First-principles data

1. a-HfO2 (6.7 OH/nm²), reaction [C8H17S]* + Hf(NMe2)4 → NMe2* + [C8H17S]Hf(NMe2)3 (Hf(NMe2)4 = tetrakis(dimethylamido)hafnium) at a full inhibitor layer of 1-octanethiol (bound by OctSH + OH* → C8H17S* + H2O; 4.2 per nm²), less one molecule per cell,, 1.19 nm² surface unit cell: optB88-vdW//r2SCAN+rVV10 (remark: not checked against measurements; one patch of a glass that a learned potential made) E(adsorbed products) − E(separated reactants) -0.37 eV
2. bare TiN(100) surface, reaction ZrCl4 → ZrCl3* + Cl* at a full inhibitor layer of aniline (bound by aniline → C6H6N* + ½ H2; 4.5 per nm²), 1.78 nm² surface unit cell: rev-vdW-DF2//r2SCAN+rVV10 (remark: not checked against measurements; other bonds change too; the inhibitors move aside, over an unknown barrier) E(adsorbed products) − E(separated reactants) 0.30 eV